First-principles data

Crystal & Symmetry & Case & Functional & Remark & Result \\
\hline
cubic Ba2PtZrO6 & Fm-3m & La substitutional on Ba & hybrid DFT (HSE06) & further charges may be stable & transition level ε(+/0) measured from the VBM 2.81 eV; transition level ε(+/0) measured down from the CBM 0.50 eV \\
InSiSe3 & P-31m & N on Se's site & hybrid DFT (HSE06) & - & transition level ε(+/-) measured from the VBM 1.18 eV; transition level ε(+/-) measured down from the CBM 0.46 eV \\
orthorhombic Mg3ZnO4 & Cmmm & interstitial O & r2SCAN with HSE06 band edges & - & transition level ε(0/2-) measured from the VBM 4.39 eV; transition level ε(0/2-) measured down from the CBM 0.90 eV \\
orthorhombic BaGa2Se4 & Cccm & Se antisite on the Ga site & r2SCAN+rVV10 with HSE06 band edges & - & transition level ε(2-/3-) measured from the VBM 2.50 eV; transition level ε(2-/3-) measured down from the CBM 0.32 eV \\
hexagonal LiMg2RuH7 & P63/mmc & Li antisite on the Mg site & r2SCAN with HSE06 band edges & - & transition level ε(3+/+) measured from the VBM 1.78 eV; transition level ε(3+/+) measured down from the CBM 2.76 eV; transition level ε(+/-) measured from the VBM 2.46 eV; transition level ε(+/-) measured down from the CBM 2.09 eV \\
monoclinic Ge2TeSe & Pm & Pr substitutional on Ge, site 1a at 0 0 0 & r2SCAN+rVV10 with HSE06 band edges & 4f levels left out & transition level ε(+/0) measured from the VBM 0.20 eV; transition level ε(+/0) measured down from the CBM 0.00 eV \\
rhombohedral Ca2Hf7O16 & R-3 & Nb substitutional on Hf, site 3a at 0 0 0 & hybrid DFT (HSE06) & - & transition level ε(+/0) measured from the VBM 3.92 eV; transition level ε(+/0) measured down from the CBM 2.06 eV; transition level ε(2-/3-) measured from the VBM 5.53 eV; transition level ε(2-/3-) measured down from the CBM 0.45 eV \\
monoclinic Cs2Ba3Cu2Sb2S10 & C2/m & F substitutional on S, site 8j at 0.17 0.26 0.23 & hybrid DFT (HSE06) & further charges may be stable & transition level ε(+/-) measured from the VBM 0.91 eV; transition level ε(+/-) measured down from the CBM 1.50 eV; transition level ε(-/3-) measured from the VBM 1.75 eV; transition level ε(-/3-) measured down from the CBM 0.66 eV \\